Simulation summary

LDA predicts that a freestanding sheet of W₃NbTe₃SSe₄ (remark: doubtful: it includes the strain energy of another functional's geometry) has an E_mix (reference: NbW₃S₄Se₄ and NbW₃Te₄Se₄ sheets of the same type) of 2.873 meV/atom.